Formula	Symmetry	System	Functional	Remark	Highest optical phonon frequency at Γ [cm^-1]
CdI2-type VI₂	P3̄m1	+3% uniaxial strain along [1-100]	HSE06+D3	without LO-TO splitting	208
rhombohedral ordered Cd₀.₇₅Mg₀.₂₅S₀.₅Se₀.₅	R3m	-	DFT-HSE06	without LO-TO splitting	359
InGeAsS	P3m1	-	rev-vdW-DF2	without LO-TO splitting	281
YAl2	P6/mmm	+2% biaxial strain in the (0001) plane, other dimensions held	MACE-MPA-0 (machine-learned potential)	without LO-TO splitting	304
tetragonal LuSb₂O₄Cl	P4/mmm	+1.6% biaxial strain in the (100) plane	DFT-PBEsol	without LO-TO splitting	553
orthorhombic TiPdGeSi	Pmn2₁	-	DFT-PBEsol	without LO-TO splitting	370
tetragonal AgCuAl₃	I4mm	-	DFT-PBEsol	without LO-TO splitting	264
orthorhombic LaSc₂AlN₄	Pmmm	-	DFT-r2SCAN	without LO-TO splitting	654
orthorhombic IBr	Cmcm	on the lattice of ICl	PET-OMat-S+D3(BJ) (machine-learned potential)	doubtful: it relaxed to a cell whose proportions differ from the given one's by over 8%; without LO-TO splitting	192
trigonal Ru₂NiAl₃	P3̄m1	at 5 GPa	DFT-HSE06	without LO-TO splitting	377
V2In2N	R-3m	-	MACE-MPA-0 (machine-learned potential)	without LO-TO splitting	348
Cd2Ge2AsP3	C2	-	DFT-r2SCAN	without LO-TO splitting	374
tetragonal Ga₄NP₂As	I4̄2m	-	DFT-r2SCAN	without LO-TO splitting	545
TiMoSi	Fmmm	-	PET-OMAD-S (machine-learned potential)	without LO-TO splitting	461
tetragonal RhNi₃	I4/mmm	on the lattice of CoNi3	DFT-HSE06	doubtful: the run may have ended in a false, metastable or unconverged electronic or spin state; without LO-TO splitting	322
K2TlVSe4	I-42m	-	DFT-HSE06	without LO-TO splitting	381